Simulation summary

With HSE06@PBE, we obtain for the (11-20) surface of LiNbS3 (space group R3c) (12.6 Å film) an electron affinity of 4.74 eV.
Calculations on AlGaI6O18 (space group P3) with r²SCAN+D3(BJ)-ATM yield an energy of formation of -0.86 eV per atom.
Calculations on a chalcopyrite AGSe(110) slab (4.2 Å thin film) with PBEsol yield a mean distance to the nearest neighbour of 2.393 Å and a distance between the film's outermost nuclei of 3.252 Å.
With HSE06@PBE, we obtain for a neutral Ge-on-Si antisite (site 3 of 4) in SnSi$_2$Ge$_3$ (space group Cm, no. 8) (36-atom simulation cell) a computed widest gap near the Fermi level of 0.747 eV and a computed gap between filled and empty levels of 0.747 eV.